Simulation summary

Calculations on the (10-10) facet of Pt$_2$GaSi$_2$ (space group P6$_3$/mmc, hexagonal) with DFT (r2SCAN) (remark: on (10−10), with the saddle 0.31 eV below the gas) yield a barrier to splitting gaseous H2S in r2SCAN of 0.00 eV. Calculations on the (112) surface of La2Pt4ZnSi3 (space group P-4m2) with DFT (r2SCAN) (remark: on (112), with the saddle 0.67 eV below the gas) yield a barrier to splitting gaseous H2S in r2SCAN of 0.00 eV. With DFT (r2SCAN), we obtain for the (112) facet of La$_2$Pd$_4$GaGe$_3$ (space group P-4m2, tetragonal) (remark: on (112), with the saddle 0.51 eV below the gas) a barrier to splitting gaseous H2S in r2SCAN of 0.00 eV. Calculations on the (101) surface of YPdSn (space group Pnma) with the study of a molecule's splitting in DFT (r2SCAN, on a path from the gas that only a learned potential relaxed) (remark: on (101)) yield a barrier to splitting gaseous H2S in r2SCAN of 0.00 eV.